Computed values

According to LAK + Landauer transport, carbon at the symmetric [-111] tilt boundary Σ13 (431) of bcc tungsten (solute in interstitial positions, 3.91 per nm² of boundary area) (remark: the same calculation in r2SCAN missed its lab check on pure metals' clean boundaries; the solute changed the boundary's structure; the functionals differ widely on the added resistance; may not be converged) has a specific resistance added to the clean boundary's of -0.16 fΩ m², a specific resistance of 1.74 fΩ m², a mean electron reflection probability of 55.5 % and a Landauer conductance per area of 0.3195 ×10¹⁵ S/m².